DFT results

Q: What does revPBE give for the (11-20) surface of CdZn3S2Se2 (P3m1) (6.0 Å film) (remark: doubtful: it includes the strain energy of another functional's geometry)?
A: The surface energy σ is 0.27 J m⁻².

Q: What does optB88-vdW give for the neutral B vacancy (site 1 of 3) in Al2FeB6 (C2/m) (relative to the pure elements, supercell of 27 atoms) (remark: doubtful: it includes the strain energy of another functional's geometry)?
A: The formation enthalpy is 1.85 eV.

Task: estimate the PBEsol result for the (11-20) surface of geikielite (MgTiO3) (R-3) (5.1 Å film).
Answer: valence band maximum below the vacuum level 6.84 eV

Q: What does PBE give for a film with its surfaces parallel to the (111) planes of Ir3Zr (~9 Å thick, outermost Ir replaced by Cd)?
A: The WF is 4.15 eV.